When Ag<sub>3</sub>NbS<sub>2</sub>TeSe (Cm, No. 8) is calculated with HISS, the computed energy gap is 2.3 eV.